Calculated properties

| Compound | Method | ΔZPE of adsorption [eV] | net QTAIM charge on the adsorbate [e] | Work function change upon adsorption at one adsorbate per 1.21 nm² [eV] | Harmonic ν_max of the adsorbate [cm⁻¹] |
|---|---|---|---|---|---|
| I atom adsorbed on the Co/Si-terminated (110) surface of CoSi₂ | rev-vdW-DF2 | 0.01 | -0.28 | -0.09 | 111 |